(La, P) co-doped anatase TiO2 (1 La_Ti + 1 P_Ti in 16 f.u.), lowest in energy of the arrangements tried, cell shape and volume relaxed
functional: r²SCAN+rVV10
remark: this method missed its lab check; the rutile cell is partly reconstructed; the rutile cell can't hold a distortion that may lower it; these methods wrongly put other TiO2 phases below rutile
energy relative to rutile: -6.2 meV per formula unit

α-PbO2-type TiO2 with 1 La and 1 V both substituting for Ti per 16 formula units, lowest in energy of the arrangements tried, cell shape and volume relaxed
functional: r²SCAN+rVV10
remark: this method missed its lab check; the rutile cell is partly reconstructed; the rutile cell can't hold a distortion that may lower it; the α-PbO2-type cell is partly reconstructed; these methods wrongly put other TiO2 phases below rutile; the α-PbO2-type cell's phonons weren't tested
energy relative to rutile: -52.9 meV per formula unit

α-PbO2-type TiO2 with 2 Sc and 1 W both substituting for Ti per 16 formula units, lowest in energy of the arrangements tried, cell shape and volume relaxed
functional: DFT (PBEsol)
remark: the same calculation in r2SCAN+rVV10 missed its lab check; the rutile cell can't hold a distortion that may lower it; these methods wrongly put other TiO2 phases below rutile; the α-PbO2-type cell's phonons weren't tested
energy relative to rutile: -27.5 meV per formula unit

anatase TiO2 supercell of 16 formula units with 1 Dy substituting for Ti and 1 F for O, lowest in energy of the arrangements tried, cell shape and volume relaxed
functional: DFT-LDA
remark: the same calculation in r2SCAN+rVV10 missed its lab check; the rutile cell can't hold a distortion that may lower it; these methods wrongly put other TiO2 phases below rutile
energy relative to rutile: -37.5 meV per formula unit

(Sb, Li) co-doped anatase TiO2 (3 Sb_Ti + 1 Li_Ti in 16 f.u.), lowest in energy of the arrangements tried, cell shape and volume relaxed
functional: r²SCAN+rVV10
remark: this method missed its lab check; the rutile cell can't hold a distortion that may lower it; these methods wrongly put other TiO2 phases below rutile
energy relative to rutile: 78.2 meV per formula unit

(Zn, Sb) co-doped anatase TiO2 (1 Zn_Ti + 2 Sb_Ti in 16 f.u.), lowest in energy of the arrangements tried, cell shape and volume relaxed
functional: DFT (PBEsol)
remark: the same calculation in r2SCAN+rVV10 missed its lab check; the rutile cell can't hold a distortion that may lower it; these methods wrongly put other TiO2 phases below rutile
energy relative to rutile: -7.1 meV per formula unit

α-PbO2-structured TiO2 with 1 Ti replaced by Bi and 1 O replaced by F in a cell of 16 formula units, lowest in energy of the arrangements tried, cell shape and volume relaxed
functional: DFT-LDA
remark: the same calculation in r2SCAN+rVV10 missed its lab check; the rutile cell can't hold a distortion that may lower it; these methods wrongly put other TiO2 phases below rutile; the α-PbO2-type cell's phonons weren't tested
energy relative to rutile: -37.3 meV per formula unit

anatase (TiO2)_16 containing 1 substitutional Ce at Ti positions, unstressed
functional: DFT (PBEsol)
remark: the same calculation in r2SCAN+rVV10 missed its lab check; the rutile cell can't hold a distortion that may lower it; these methods wrongly put other TiO2 phases below rutile
energy relative to rutile: -51.7 meV per formula unit